Within rev-vdW-DF2, Rh(C$_{2}$H$_{5}$)(ads) on RhAl(110) with Al/Rh termination is found to have a minimum adsorbate–surface Rh–Al distance of 2.36 angstrom, a shortest bond between an Rh atom of the adsorbate and an Rh atom of the surface of 2.62 angstrom, a longest Rh-C bond length in the adsorbate of 2.36 angstrom, a longest C-H bond length in the adsorbate of 1.18 angstrom, a carbon–carbon bond length in the adsorbate of 1.50 angstrom and an intra-adsorbate Rh–H bond length of 1.90 angstrom.